crystal; case; functional; remark; result
m-HfO2(-111) with surface hydroxyls present as bridging OH (2.3 nm⁻²) and terminal OH (2.3 nm⁻²); reaction MoOCl4 → MoOCl3* + Cl*, simulation cell cross-section 1.31 nm²; optB88-vdW//r²SCAN+rVV10; "r2SCAN+rVV10 missed its lab check on barriers; a higher saddle may lie on the way; a lower path may exist; other bonds change too"; transition-state energy (relative to the separated reactants) -1.88 eV
clean (100) surface of TiN; "reaction Mo(CO)6 → Mo(CO)5* + CO* at a full inhibitor layer of pyridine (bound by pyridine → C5H4N* + ½ H2; 4.5 per nm²), less one molecule per cell,, surface cell area 1.78 nm², p = 10 Pa"; transition-state theory on rev-vdW-DF2//r²SCAN+rVV10; "not checked against measurements; its electronic state is in doubt; the product can fall back, so it assumes a further step that takes 1 s; with estimated vibrations"; "log10 of the net rate per site in s⁻¹, ignoring competing reactions (150 °C) -16.2; log10 of the net rate per site in s⁻¹, ignoring competing reactions (250 °C) -16.2; log10 of the net rate per site in s⁻¹, ignoring competing reactions (350 °C) -16.1"